DFT results

crystal	space group	system	method	remark	magnetic moment [Bohr magnetons per atom]
Fe2Co5	-	(100) film, approximately 8 Å thick, {310} in cubic notation, with manganese replacing the outermost iron	RPBE	-	2.2
CoPt	-	(110) film, thickness ≈ 11 Å, Si substituted for the outermost Pt	DFT-PBEsol	-	0.8
Mn2NiSi (100) surface	I-4m2, tetragonal	5.4 Å thick	DFT-PBEsol	doubtful	1.5
NiAs-type CrSb	-	-	DFT-PBE	-	1.4
CoFe	-	(010) film, about 8 Å thick ({110} on the underlying cubic axes), with Mn for the outermost Fe	optB86b-vdW	-	2.3
FeCoSi2	P21, monoclinic	-	DFT (LDA)	-	0.2
Fe2NiGaN	P4/mmm, tetragonal	-	DFT (LDA)	-	0.6
full-Heusler VMn2Al (110) surface	-	6.1 Å thick	DFT-PBEsol	doubtful	0.8
CrMn3Te4 (10-10) surface	P-3m1, trigonal	7.1 Å thick	DFT-PBE	not the ground state	1.9
FePtPd2Ni2	C2, monoclinic	-	DFT-PBEsol	-	0.9
Fe2B	I4/mcm	(101) surface, 8.0 Å film	DFT-PBEsol	-	1.2
MnNi2Si	-	(110) film, about 8 Å thick	DFT-PBE	-	1.0
NiGa2S4	P-3m1, trigonal	-	r²SCAN+D3(BJ)	not the ground state	0.3
Pd5Ni (10-10) surface	P-3m1, trigonal	7.2 Å thick	DFT-PBE	-	0.4
CaMnBi2	P4/nmm, tetragonal	-	DFT-PBE	not the ground state	1.0
Mn2FeGe (100) surface	Ama2, orthorhombic	6.2 Å thick	DFT-PBEsol	doubtful	1.0